compound	system	functional	remark	log10 of the rate constant of crossing the barrier in s⁻¹ (from the adsorbed state, 100 °C)	log10 of the rate constant of crossing the barrier in s⁻¹ (from the adsorbed state, 200 °C)	log10 of the rate constant of crossing the barrier in s⁻¹ (from the adsorbed state, 300 °C)	log10 of the rate constant of crossing the barrier in s⁻¹ (from the adsorbed state, 400 °C)
α-cristobalite SiO2(101) with a single-silanol density of 4.9 nm⁻²	reaction O-AlMe2* + tBuOH → O-AlMe(OtBu)* + CH4 (co-reactant's ligand exchange; following O-H* + AlMe3 → O-AlMe2* + CH4; the grafted Al is bonded to one O and one OH of the surface), simulation box cross-sectional area: 1.63 nm2	transition-state theory on HSE06-D3(BJ)//r²SCAN+rVV10 with a CCSD(T) cluster correction	r2SCAN+rVV10 missed its lab check on barriers	0.3	2.9	4.6	5.8